Relaxed structures from a DFT study of a free-standing (111) film of 10 cation layers cut from polar orthorhombic (Pca21) Hf0.5Zr0.5O2; polar axis c, Hf and Zr in alternate planes, with 4 H2O taken up on each face and 1 × (H⁺ taken off on the positive face and H⁺ added on the negative face) per 45 Å² cell

They can include metastable forms, forms that only their symmetry keeps from distorting, and reference structures, such as a clean host or a free molecule. Many lattices were held, and may come from another functional. Learned potentials proposed many of the starting structures, and made any amorphous part.

A film (16 H, 20 Hf, 88 O and 20 Zr atoms), relaxed in r2SCAN+rVV10:
144
Lattice="7.1419 0 0 3.5415 6.3552 0 0 0 47.8" pbc="T T F"
H 2.96 5.114 6.981
H 4.889 1.76 7.158
O 3.406 4.383 7.424
H 2.31 3.349 7.494
H 7.849 3.228 7.554
H 5.857 4.908 7.552
O 5.707 1.826 7.665
H 5.886 2.837 7.741
O 1.523 2.728 7.751
H 0.611 0.499 7.87
O 6.374 4.255 8.034
O 0.991 0.163 8.692
O 8.712 5.736 8.952
O 3.673 2.554 9.28
Zr 3.438 4.725 9.524
Hf 5.263 1.271 9.83
Zr 1.855 1.749 9.815
O 6.935 2.504 9.95
Hf 7.186 4.607 9.932
O 3.358 0.272 10.464
O 9.039 3.754 10.623
O 5.136 4.581 10.683
O 6.501 0.024 10.999
O 4.666 2.022 11.774
O 1.622 1.457 11.861
O 7.238 4.632 12.143
Zr 3.48 0.457 12.608
Zr 5.351 3.711 12.642
Hf 8.813 3.368 12.795
Hf 7.172 0.251 12.867
O 3.356 4.493 12.915
O 6.966 2.297 13.397
O 5.43 5.781 13.55
O 5.192 0.173 13.674
O 2.859 2.044 13.962
O 8.193 4.072 14.707
O 5.16 3.443 14.779
O 7.256 0.291 15.122
Zr 7.028 2.47 15.527
Zr 8.927 5.721 15.638
Hf 5.229 5.364 15.707
O 3.368 0.156 15.838
Hf 3.591 2.269 15.832
O 3.379 4.31 16.348
O 5.444 1.437 16.507
O 1.597 2.21 16.623
O 6.413 4.058 16.897
O 8.715 5.459 17.745
O 4.616 6.079 17.65
O 3.667 2.304 18.067
Zr 3.449 4.488 18.485
Zr 1.789 1.378 18.576
Hf 5.242 1.028 18.666
O 6.921 2.173 18.793
Hf 7.145 4.281 18.772
O 6.933 6.325 19.295
O 9.001 3.454 19.455
O 5.155 4.22 19.571
O 9.977 6.077 19.848
O 4.63 1.742 20.599
O 1.588 1.12 20.691
O 7.223 4.321 21.012
Zr 3.462 0.148 21.429
Zr 5.349 3.395 21.527
Hf 8.798 3.045 21.61
O 3.336 4.189 21.739
Hf 3.56 6.299 21.725
O 6.947 1.987 22.245
O 5.416 5.47 22.404
O 8.711 6.237 22.518
O 2.848 1.738 22.795
O 8.183 3.759 23.547
O 5.144 3.136 23.64
O 3.637 6.337 23.962
Zr 7.017 2.165 24.38
Zr 8.903 5.411 24.476
Hf 5.212 5.061 24.559
Hf 3.574 1.96 24.671
O 6.892 6.205 24.688
O 3.361 4.003 25.192
O 5.429 1.131 25.352
O 1.583 1.899 25.466
O 6.403 3.753 25.745
O 4.601 5.773 26.495
O 8.697 5.151 26.589
O 3.65 1.997 26.909
Zr 3.432 4.181 27.327
Zr 1.775 1.073 27.421
Hf 5.226 0.721 27.509
O 6.907 1.865 27.632
Hf 7.125 3.973 27.623
O 6.915 6.018 28.141
O 1.841 3.148 28.303
O 5.135 3.913 28.421
O 9.964 5.769 28.688
O 4.618 1.433 29.444
O 1.569 0.817 29.537
O 7.2 4.007 29.862
Zr 6.981 6.192 30.269
Zr 5.326 3.084 30.387
Hf 1.633 2.736 30.458
O 3.314 3.881 30.595
Hf 3.547 5.994 30.565
O 6.929 1.673 31.105
O 5.394 5.167 31.249
O 8.693 5.918 31.345
O 2.854 1.435 31.628
O 8.156 3.434 32.4
O 5.146 2.844 32.505
O 3.618 6.037 32.803
Zr 7.006 1.853 33.254
Zr 8.885 5.103 33.285
Hf 5.186 4.771 33.429
Hf 3.557 1.641 33.502
O 6.877 5.886 33.508
O 3.316 3.688 33.985
O 5.394 0.806 34.178
O 1.598 1.544 34.306
O 6.371 3.462 34.632
O 8.688 4.838 35.402
O 4.507 5.471 35.37
O 3.714 1.769 35.794
Zr 3.346 3.85 36.096
Hf 5.163 0.364 36.32
Zr 1.769 0.8 36.324
O 6.8 1.562 36.471
Hf 7.106 3.695 36.492
O 6.833 5.78 36.854
O 1.764 2.844 36.964
O 5.086 3.674 37.45
O 9.815 5.317 37.582
H 5.099 4.475 37.996
H 3.358 5.807 38.085
H 4.905 2.193 38.328
O 1.24 0.407 38.408
O 4.933 1.211 38.393
H 0.678 1.137 38.701
H 8.464 4.013 38.731
O 7.509 3.868 38.836
H 4.254 0.853 39.01
H 2.313 0.124 39.335
H 7.179 4.692 39.268
O 6.704 6.232 39.893
H 2.952 0.013 40.819

A film (16 H, 20 Hf, 88 O and 20 Zr atoms), relaxed in r2SCAN+rVV10:
144
Lattice="7.1419 0 0 3.5415 6.3552 0 0 0 47.9" pbc="T T F"
H 3.847 4.001 6.99
H 5.35 1.583 7.209
O 3.107 4.494 7.358
H 2.343 3.843 7.532
O 5.941 1.829 7.925
H 7.531 2.795 7.865
H 8.698 5.741 7.981
H 5.739 3.603 8.146
H 7.296 0.794 8.235
O 8.269 3.22 8.336
O 5.697 4.501 8.537
O 0.808 0.398 8.859
O 8.72 5.787 8.941
O 3.696 2.653 9.293
Zr 3.634 4.807 9.657
Zr 1.885 1.869 9.932
Hf 5.26 1.407 9.962
Hf 7.162 4.585 10.038
O 6.818 2.612 10.405
O 3.401 0.311 10.484
O 9.129 3.827 10.747
O 5.083 4.773 10.992
O 6.357 0.021 11.102
O 1.616 1.45 11.937
O 4.53 2.126 11.868
O 7.269 4.679 12.228
Zr 3.477 0.466 12.68
Zr 5.387 3.719 12.798
Hf 8.831 3.389 12.892
Hf 7.169 0.246 12.95
O 3.339 4.531 13.114
O 6.967 2.31 13.481
O 5.454 5.789 13.667
O 5.178 0.241 13.772
O 2.825 2.046 14.07
O 8.16 4.103 14.794
O 5.162 3.446 14.887
O 7.259 0.312 15.201
Zr 7.034 2.478 15.626
Zr 8.929 5.738 15.723
Hf 5.23 5.382 15.808
Hf 3.588 2.276 15.926
O 3.367 0.171 15.958
O 3.375 4.325 16.432
O 5.451 1.446 16.603
O 1.595 2.233 16.723
O 6.404 4.068 16.998
O 4.605 6.1 17.74
O 8.715 5.467 17.832
O 3.669 2.318 18.156
Zr 3.447 4.499 18.571
Zr 1.791 1.39 18.674
Hf 5.242 1.037 18.757
O 6.92 2.184 18.892
Hf 7.144 4.293 18.867
O 6.932 6.337 19.387
O 9.002 3.464 19.548
O 5.152 4.237 19.664
O 9.972 6.085 19.94
O 4.626 1.753 20.691
O 1.587 1.129 20.784
O 7.223 4.332 21.105
Zr 3.462 0.159 21.524
Zr 5.348 3.405 21.618
Hf 8.797 3.055 21.703
O 3.335 4.199 21.834
Hf 3.559 6.307 21.815
O 6.946 1.997 22.334
O 5.415 5.479 22.495
O 8.71 6.248 22.611
O 2.846 1.747 22.888
O 8.182 3.768 23.639
O 5.143 3.145 23.731
O 3.636 6.346 24.052
Zr 7.016 2.173 24.467
Zr 8.903 5.419 24.568
Hf 5.211 5.069 24.651
Hf 3.573 1.969 24.764
O 6.891 6.214 24.78
O 3.36 4.012 25.284
O 5.429 1.139 25.443
O 1.581 1.907 25.557
O 6.401 3.761 25.836
O 4.599 5.782 26.587
O 8.696 5.159 26.68
O 3.649 2.006 27.002
Zr 3.431 4.189 27.422
Zr 1.774 1.081 27.513
Hf 5.225 0.729 27.599
O 6.906 1.873 27.724
Hf 7.124 3.981 27.712
O 6.913 6.026 28.231
O 1.84 3.156 28.394
O 5.135 3.922 28.513
O 9.962 5.777 28.78
O 4.617 1.442 29.534
O 1.569 0.824 29.628
O 7.199 4.016 29.952
Zr 6.98 6.201 30.358
Hf 1.632 2.745 30.548
Zr 5.326 3.092 30.478
O 3.313 3.89 30.685
Hf 3.547 6.002 30.657
O 6.928 1.682 31.195
O 5.394 5.176 31.34
O 8.693 5.927 31.436
O 2.853 1.444 31.718
O 8.155 3.443 32.49
O 5.146 2.853 32.595
O 3.618 6.046 32.893
Zr 7.006 1.862 33.344
Zr 8.885 5.112 33.375
Hf 5.186 4.78 33.519
Hf 3.557 1.649 33.591
O 6.878 5.894 33.599
O 3.316 3.697 34.074
O 5.394 0.815 34.268
O 1.598 1.552 34.396
O 6.371 3.471 34.722
O 8.689 4.847 35.492
O 4.507 5.48 35.459
O 3.715 1.779 35.883
Zr 3.347 3.859 36.185
Hf 5.163 0.373 36.409
Zr 1.769 0.809 36.413
O 6.8 1.571 36.561
Hf 7.106 3.704 36.582
O 6.832 5.79 36.943
O 1.764 2.852 37.053
O 5.086 3.684 37.54
O 9.815 5.326 37.672
H 5.099 4.484 38.085
H 3.358 5.816 38.175
H 4.905 2.203 38.417
O 1.24 0.416 38.498
O 4.932 1.221 38.482
H 0.678 1.146 38.79
H 8.467 4.034 38.816
O 7.513 3.882 38.924
H 4.253 0.863 39.1
H 2.313 0.136 39.426
H 7.18 4.705 39.356
O 6.703 6.245 39.984
H 2.951 0.027 40.91

A film (16 H, 20 Hf, 88 O and 20 Zr atoms), relaxed in r2SCAN+rVV10:
144
Lattice="7.1419 0 0 3.5415 6.3552 0 0 0 48" pbc="T T F"
H 3.704 4.203 7.01
O 3.137 4.717 7.587
H 5.837 5.136 7.801
H 5.355 2.801 7.9
H 8.833 3.599 7.904
H 0.552 0.413 8.046
O 5.882 1.984 7.956
H 6.805 2.382 8.018
H 8.871 5.716 8.064
O 8.165 3.165 8.474
O 5.708 4.594 8.582
O 0.707 0.437 8.997
O 8.621 5.84 8.996
O 3.699 2.617 9.366
Zr 3.575 4.782 9.698
Zr 1.885 1.875 10.026
Hf 5.273 1.379 10.08
Hf 7.16 4.58 10.124
O 6.811 2.617 10.51
O 3.398 0.302 10.609
O 9.132 3.825 10.847
O 5.1 4.688 11.004
O 6.374 0.006 11.188
O 1.611 1.453 12.027
O 4.545 2.098 11.955
O 7.268 4.678 12.32
Zr 3.473 0.459 12.777
Zr 5.387 3.717 12.857
Hf 7.166 0.246 13.043
Hf 8.83 3.389 12.985
O 3.348 4.523 13.183
O 6.965 2.309 13.57
O 5.444 5.784 13.74
O 5.183 0.229 13.859
O 2.824 2.046 14.157
O 8.165 4.1 14.883
O 5.162 3.444 14.967
O 7.261 0.308 15.288
Zr 7.032 2.478 15.709
Zr 8.93 5.737 15.813
Hf 5.229 5.375 15.889
O 3.366 0.168 16.034
Hf 3.59 2.275 16.011
O 3.376 4.323 16.52
O 5.45 1.443 16.688
O 1.595 2.231 16.808
O 6.404 4.065 17.082
O 4.607 6.096 17.825
O 8.715 5.465 17.92
O 3.67 2.316 18.242
Zr 3.449 4.497 18.659
Hf 5.243 1.036 18.842
Zr 1.792 1.388 18.755
O 6.921 2.182 18.976
Hf 7.146 4.29 18.951
O 6.933 6.335 19.47
O 9.004 3.462 19.633
O 5.154 4.235 19.749
O 9.974 6.083 20.025
O 4.627 1.751 20.775
O 1.588 1.126 20.868
O 7.224 4.329 21.188
Zr 3.463 0.156 21.605
Zr 5.349 3.403 21.703
Hf 8.799 3.052 21.787
O 3.337 4.196 21.918
Hf 3.56 6.305 21.901
O 6.947 1.994 22.42
O 5.417 5.476 22.58
O 8.71 6.246 22.696
O 2.847 1.744 22.971
O 8.183 3.766 23.723
O 5.144 3.141 23.815
O 3.638 6.343 24.138
Zr 7.018 2.17 24.554
Hf 5.213 5.066 24.735
Zr 8.904 5.416 24.653
Hf 3.575 1.965 24.847
O 6.892 6.211 24.865
O 3.361 4.009 25.368
O 5.43 1.136 25.527
O 1.583 1.905 25.641
O 6.402 3.758 25.919
O 4.6 5.778 26.67
O 8.698 5.156 26.764
O 3.651 2.002 27.084
Zr 3.433 4.185 27.503
Zr 1.776 1.077 27.594
Hf 5.227 0.726 27.683
O 6.908 1.869 27.806
Hf 7.126 3.977 27.796
O 6.915 6.023 28.313
O 1.842 3.152 28.477
O 5.136 3.918 28.595
O 9.964 5.774 28.863
O 4.618 1.439 29.616
O 1.57 0.821 29.71
O 7.201 4.012 30.034
Zr 6.982 6.197 30.44
Hf 1.634 2.742 30.631
Zr 5.327 3.089 30.562
Hf 3.548 5.999 30.739
O 3.315 3.887 30.768
O 6.93 1.679 31.276
O 5.395 5.172 31.422
O 8.694 5.924 31.518
O 2.855 1.44 31.799
O 8.156 3.44 32.573
O 5.147 2.849 32.678
O 3.619 6.043 32.976
Zr 7.008 1.859 33.425
Zr 8.886 5.109 33.457
Hf 5.188 4.777 33.601
Hf 3.558 1.646 33.673
O 6.879 5.891 33.681
O 3.318 3.694 34.156
O 5.395 0.812 34.35
O 1.599 1.549 34.478
O 6.372 3.468 34.803
O 4.508 5.477 35.541
O 8.69 4.844 35.574
O 3.716 1.776 35.965
Zr 3.348 3.855 36.266
Hf 5.164 0.37 36.491
Zr 1.77 0.805 36.494
O 6.801 1.568 36.643
Hf 7.107 3.701 36.663
O 6.834 5.787 37.024
O 1.765 2.849 37.134
O 5.087 3.681 37.621
O 9.815 5.323 37.754
H 5.1 4.481 38.166
H 3.359 5.813 38.256
H 4.906 2.2 38.498
O 1.241 0.413 38.579
O 4.933 1.218 38.563
H 0.679 1.143 38.871
H 8.468 4.033 38.897
O 7.514 3.88 39.005
H 4.254 0.86 39.181
H 7.181 4.702 39.437
H 2.313 0.132 39.506
O 6.704 6.241 40.064
H 2.953 0.023 40.99

A film (16 H, 20 Hf, 88 O and 20 Zr atoms), relaxed in r2SCAN+rVV10:
144
Lattice="7.1419 0 0 3.5415 6.3552 0 0 0 47.8" pbc="T T F"
H 3.834 3.813 6.993
O 3.152 4.431 7.28
H 2.326 3.865 7.45
H 5.681 2.61 7.643
O 5.833 1.675 7.843
H 7.531 2.793 7.786
H 5.674 5.339 7.832
H 8.721 5.898 7.885
H 7.292 0.832 8.13
O 8.268 3.209 8.257
O 5.735 4.533 8.359
O 0.841 0.394 8.693
O 8.744 5.763 8.841
O 3.697 2.668 9.233
Zr 3.614 4.799 9.559
Hf 5.253 1.385 9.845
Zr 1.889 1.861 9.832
Hf 7.173 4.561 9.939
O 6.807 2.613 10.312
O 3.398 0.297 10.37
O 9.121 3.828 10.652
O 5.104 4.729 10.853
O 6.398 0.012 10.982
O 1.621 1.447 11.835
O 4.53 2.109 11.782
O 7.275 4.679 12.127
Zr 3.48 0.461 12.579
Zr 5.392 3.707 12.684
Hf 7.174 0.243 12.848
Hf 8.836 3.385 12.794
O 3.347 4.524 12.997
O 6.972 2.305 13.378
O 5.452 5.783 13.557
O 5.186 0.227 13.666
O 2.821 2.039 13.973
O 8.166 4.097 14.692
O 5.165 3.439 14.78
O 7.264 0.305 15.099
Zr 7.038 2.472 15.521
Zr 8.934 5.733 15.62
Hf 5.234 5.374 15.701
O 3.372 0.164 15.85
Hf 3.592 2.27 15.824
O 3.38 4.319 16.329
O 5.455 1.439 16.499
O 1.598 2.228 16.621
O 6.408 4.061 16.893
O 4.61 6.092 17.636
O 8.719 5.461 17.729
O 3.673 2.311 18.053
Zr 3.452 4.493 18.469
Zr 1.795 1.384 18.57
Hf 5.246 1.03 18.653
O 6.924 2.178 18.788
Hf 7.149 4.285 18.761
O 6.936 6.33 19.282
O 9.006 3.458 19.444
O 5.157 4.23 19.56
O 9.978 6.079 19.836
O 4.63 1.746 20.586
O 1.591 1.123 20.68
O 7.227 4.325 20.999
Zr 3.466 0.152 21.418
Zr 5.352 3.399 21.513
Hf 8.801 3.049 21.599
O 3.34 4.193 21.73
Hf 3.563 6.301 21.713
O 6.95 1.991 22.231
O 5.419 5.473 22.392
O 8.714 6.241 22.507
O 2.85 1.74 22.783
O 8.185 3.762 23.535
O 5.146 3.139 23.627
O 3.64 6.34 23.95
Zr 7.019 2.168 24.366
Hf 5.215 5.063 24.546
Zr 8.906 5.414 24.465
Hf 3.577 1.962 24.658
O 6.894 6.208 24.676
O 3.363 4.006 25.179
O 5.432 1.133 25.339
O 1.585 1.902 25.454
O 6.405 3.756 25.733
O 4.602 5.776 26.482
O 8.699 5.154 26.577
O 3.652 2 26.897
Zr 3.434 4.183 27.314
Zr 1.777 1.075 27.407
Hf 5.228 0.724 27.497
O 6.909 1.867 27.62
Hf 7.127 3.975 27.61
O 6.916 6.021 28.129
O 1.843 3.151 28.291
O 5.137 3.915 28.409
O 9.966 5.772 28.676
O 4.62 1.436 29.431
O 1.572 0.82 29.524
O 7.201 4.01 29.85
Zr 6.983 6.195 30.257
Hf 1.634 2.74 30.445
Zr 5.327 3.088 30.375
O 3.316 3.885 30.582
Hf 3.549 5.998 30.553
O 6.931 1.677 31.092
O 5.395 5.171 31.236
O 8.695 5.922 31.333
O 2.856 1.439 31.615
O 8.158 3.439 32.388
O 5.148 2.848 32.493
O 3.62 6.041 32.79
Zr 7.009 1.857 33.241
Zr 8.887 5.107 33.274
Hf 5.188 4.775 33.417
Hf 3.559 1.645 33.489
O 6.88 5.89 33.496
O 3.319 3.693 33.974
O 5.396 0.811 34.166
O 1.6 1.548 34.293
O 6.374 3.467 34.619
O 8.691 4.843 35.39
O 4.509 5.475 35.358
O 3.716 1.775 35.783
Zr 3.349 3.855 36.085
Hf 5.165 0.369 36.307
Zr 1.771 0.805 36.31
O 6.802 1.567 36.458
Hf 7.108 3.7 36.479
O 6.834 5.786 36.841
O 1.766 2.848 36.952
O 5.088 3.68 37.439
O 9.817 5.323 37.569
H 5.102 4.48 37.984
H 3.36 5.813 38.072
H 4.908 2.198 38.315
O 1.242 0.412 38.395
O 4.935 1.217 38.379
H 0.68 1.143 38.686
H 8.468 4.023 38.718
O 7.513 3.875 38.824
H 4.256 0.858 38.998
H 2.315 0.131 39.322
H 7.182 4.699 39.256
O 6.705 6.24 39.881
H 2.953 0.023 40.807

A film (16 H, 20 Hf, 88 O and 20 Zr atoms), relaxed in r2SCAN+rVV10:
144
Lattice="7.1419 0 0 3.5415 6.3552 0 0 0 47.9" pbc="T T F"
H 3.6 5.148 7.022
H 6.565 4.623 7.421
O 3.445 4.379 7.578
H 5.141 2.735 7.652
O 5.758 2.004 7.847
H 6.677 2.382 7.849
H 8.932 3.504 7.786
H 8.726 5.865 7.978
O 6.204 4.972 8.237
O 8.211 3.156 8.349
H 5.159 6.107 8.356
O 0.909 0.262 8.862
O 8.772 5.857 8.939
O 3.646 2.567 9.355
Zr 3.504 4.746 9.642
Zr 1.828 1.805 9.912
Hf 5.236 1.402 10.011
Hf 7.203 4.56 10
O 6.863 2.552 10.322
O 3.426 0.259 10.555
O 9.091 3.829 10.771
O 5.161 4.571 10.776
O 6.408 0.015 11.09
O 1.618 1.448 11.942
O 4.586 2.076 11.898
O 7.246 4.649 12.252
Zr 3.474 0.444 12.691
Zr 5.388 3.724 12.764
Hf 8.828 3.38 12.891
Hf 7.16 0.253 12.954
O 3.364 4.512 13.039
O 6.963 2.303 13.486
O 5.43 5.783 13.64
O 5.187 0.2 13.767
O 2.83 2.044 14.066
O 8.18 4.086 14.799
O 5.162 3.444 14.874
O 7.258 0.299 15.203
Zr 7.031 2.473 15.621
Zr 8.928 5.728 15.724
Hf 5.227 5.37 15.8
O 3.365 0.159 15.935
Hf 3.589 2.27 15.918
O 3.376 4.315 16.429
O 5.447 1.438 16.596
O 1.595 2.221 16.717
O 6.404 4.06 16.99
O 4.607 6.087 17.733
O 8.713 5.458 17.829
O 3.668 2.308 18.15
Zr 3.448 4.489 18.566
Zr 1.791 1.38 18.663
Hf 5.241 1.03 18.75
O 6.919 2.175 18.884
Hf 7.144 4.283 18.86
O 6.931 6.328 19.378
O 9.002 3.454 19.54
O 5.152 4.227 19.656
O 9.972 6.076 19.931
O 4.624 1.745 20.681
O 1.586 1.118 20.773
O 7.223 4.323 21.094
Zr 3.461 0.149 21.512
Zr 5.349 3.395 21.609
Hf 8.798 3.045 21.691
O 3.335 4.19 21.825
Hf 3.561 6.298 21.805
O 6.946 1.987 22.322
O 5.416 5.468 22.484
O 8.71 6.241 22.599
O 2.845 1.737 22.875
O 8.18 3.76 23.625
O 5.143 3.133 23.717
O 3.639 6.338 24.039
Zr 7.018 2.164 24.456
Hf 5.213 5.059 24.635
Zr 8.905 5.409 24.552
Hf 3.577 1.958 24.747
O 6.892 6.204 24.767
O 3.361 4.002 25.265
O 5.431 1.127 25.426
O 1.585 1.9 25.54
O 6.401 3.75 25.819
O 4.599 5.772 26.567
O 8.698 5.147 26.661
O 3.653 1.996 26.981
Zr 3.434 4.177 27.399
Zr 1.778 1.07 27.489
Hf 5.229 0.718 27.579
O 6.909 1.862 27.703
Hf 7.128 3.969 27.693
O 6.916 6.016 28.208
O 1.844 3.144 28.373
O 5.138 3.912 28.491
O 9.964 5.766 28.758
O 4.618 1.432 29.51
O 1.572 0.812 29.603
O 7.203 4.005 29.928
Zr 6.983 6.19 30.333
Hf 1.636 2.734 30.524
Zr 5.329 3.081 30.455
Hf 3.551 5.991 30.633
O 3.317 3.879 30.662
O 6.931 1.671 31.168
O 5.398 5.164 31.315
O 8.696 5.917 31.41
O 2.856 1.432 31.691
O 8.157 3.433 32.464
O 5.149 2.841 32.57
O 3.622 6.035 32.867
Zr 7.01 1.851 33.317
Zr 8.889 5.102 33.347
Hf 5.191 4.769 33.492
Hf 3.561 1.638 33.564
O 6.881 5.884 33.572
O 3.32 3.686 34.046
O 5.398 0.804 34.24
O 1.602 1.542 34.368
O 6.375 3.461 34.694
O 4.51 5.469 35.431
O 8.692 4.836 35.464
O 3.719 1.768 35.854
Zr 3.35 3.848 36.156
Hf 5.167 0.362 36.38
Zr 1.773 0.798 36.384
O 6.804 1.56 36.53
Hf 7.111 3.694 36.553
O 6.837 5.78 36.914
O 1.768 2.841 37.023
O 5.092 3.673 37.509
O 9.818 5.315 37.642
H 5.105 4.473 38.055
H 3.362 5.805 38.144
H 4.91 2.194 38.385
O 1.242 0.406 38.467
O 4.936 1.212 38.451
H 0.681 1.137 38.758
H 8.476 4.034 38.788
O 7.522 3.877 38.899
H 4.256 0.855 39.069
H 7.187 4.7 39.329
H 2.314 0.128 39.394
O 6.705 6.24 39.952
H 2.953 0.024 40.878

A film (16 H, 20 Hf, 88 O and 20 Zr atoms), relaxed in r2SCAN+rVV10:
144
Lattice="7.1419 0 0 3.5415 6.3552 0 0 0 47.9" pbc="T T F"
H 3.599 5.154 7.004
H 6.564 4.626 7.401
H 5.142 2.735 7.635
O 3.442 4.384 7.559
O 5.758 2.004 7.828
H 6.676 2.382 7.831
H 8.934 3.508 7.768
H 8.731 5.866 7.959
O 6.199 4.968 8.218
O 8.213 3.16 8.331
H 5.159 6.109 8.339
O 0.909 0.266 8.844
O 8.771 5.859 8.92
O 3.647 2.572 9.337
Zr 3.505 4.749 9.626
Zr 1.829 1.81 9.893
Hf 5.237 1.404 9.992
Hf 7.204 4.563 9.98
O 6.864 2.555 10.302
O 3.427 0.262 10.535
O 9.091 3.832 10.753
O 5.163 4.574 10.758
O 6.41 0.019 11.072
O 1.62 1.453 11.925
O 4.589 2.078 11.88
O 7.247 4.652 12.235
Zr 3.475 0.447 12.672
Zr 5.389 3.728 12.747
Hf 7.16 0.256 12.938
Hf 8.829 3.383 12.875
O 3.367 4.515 13.02
O 6.965 2.307 13.471
O 5.431 5.788 13.624
O 5.188 0.201 13.752
O 2.835 2.048 14.05
O 8.185 4.088 14.786
O 5.164 3.449 14.859
O 7.258 0.302 15.189
Zr 7.033 2.477 15.608
Zr 8.928 5.733 15.713
Hf 5.228 5.374 15.786
O 3.367 0.163 15.92
Hf 3.589 2.274 15.904
O 3.378 4.318 16.42
O 5.447 1.443 16.583
O 1.596 2.222 16.705
O 6.409 4.064 16.978
O 4.612 6.089 17.723
O 8.715 5.464 17.819
O 3.668 2.311 18.141
Zr 3.449 4.493 18.557
Hf 5.241 1.034 18.742
Zr 1.791 1.384 18.654
O 6.92 2.179 18.872
Hf 7.144 4.287 18.851
O 6.932 6.331 19.372
O 9.001 3.459 19.532
O 5.153 4.229 19.648
O 9.975 6.081 19.923
O 4.627 1.747 20.676
O 1.587 1.125 20.768
O 7.222 4.326 21.089
Zr 3.461 0.154 21.508
Zr 5.348 3.4 21.604
Hf 8.797 3.049 21.686
O 3.335 4.194 21.817
Hf 3.559 6.303 21.799
O 6.946 1.991 22.32
O 5.414 5.474 22.48
O 8.71 6.242 22.595
O 2.846 1.742 22.872
O 8.182 3.762 23.623
O 5.142 3.139 23.716
O 3.636 6.341 24.037
Zr 7.016 2.168 24.454
Hf 5.21 5.064 24.636
Zr 8.903 5.414 24.551
Hf 3.573 1.963 24.748
O 6.89 6.208 24.764
O 3.359 4.006 25.269
O 5.428 1.134 25.428
O 1.581 1.902 25.542
O 6.401 3.755 25.821
O 4.599 5.776 26.572
O 8.695 5.153 26.664
O 3.648 1.999 26.986
Zr 3.43 4.183 27.405
Zr 1.773 1.075 27.498
Hf 5.225 0.723 27.584
O 6.905 1.867 27.709
Hf 7.124 3.975 27.697
O 6.913 6.02 28.217
O 1.84 3.15 28.379
O 5.134 3.915 28.497
O 9.962 5.771 28.764
O 4.616 1.435 29.519
O 1.568 0.818 29.612
O 7.198 4.009 29.937
Zr 6.979 6.194 30.344
Hf 1.631 2.738 30.534
Zr 5.325 3.085 30.462
Hf 3.546 5.995 30.641
O 3.312 3.883 30.67
O 6.927 1.674 31.18
O 5.393 5.169 31.324
O 8.692 5.919 31.42
O 2.853 1.437 31.703
O 8.154 3.436 32.475
O 5.145 2.845 32.58
O 3.616 6.038 32.878
Zr 7.005 1.854 33.33
Zr 8.883 5.104 33.36
Hf 5.185 4.772 33.504
Hf 3.556 1.642 33.577
O 6.876 5.887 33.584
O 3.315 3.689 34.06
O 5.392 0.807 34.253
O 1.596 1.545 34.381
O 6.369 3.463 34.707
O 4.505 5.472 35.445
O 8.687 4.839 35.478
O 3.714 1.771 35.869
Zr 3.346 3.851 36.171
Hf 5.161 0.365 36.395
Zr 1.768 0.801 36.399
O 6.798 1.563 36.546
Hf 7.105 3.696 36.567
O 6.831 5.782 36.928
O 1.763 2.844 37.038
O 5.085 3.675 37.526
O 9.813 5.318 37.658
H 5.099 4.476 38.072
H 3.356 5.808 38.161
H 4.904 2.194 38.403
O 1.239 0.409 38.483
O 4.931 1.213 38.467
H 0.678 1.139 38.775
H 8.468 4.031 38.8
O 7.514 3.876 38.909
H 4.252 0.855 39.086
H 7.179 4.697 39.342
H 2.31 0.127 39.412
O 6.701 6.236 39.97
H 2.948 0.016 40.896
